Calculated properties

compound, system, functional, remark, ¹¹B quadrupolar coupling constant C_Q [MHz], site spin magnetisation (Voronoi-cell integration) [electrons]
zincblende BN, "Mg–vacancy complex (Mg_B–V_B), charge -1, spin 1/2, about C1 symmetry, nucleus: B with 4 N at 1.53 to 1.58 Å, 1.53 Å from the atom with the most spin", r2SCAN on HSE06 geometries, the ground state is unsure, -0.45, -0.004